Computed values

V8Mo (I4/mmm) | r²SCAN | mean atoms-in-molecules (AIM) charge on V 0.12 e | mean atoms-in-molecules (AIM) charge on Mo -0.96 e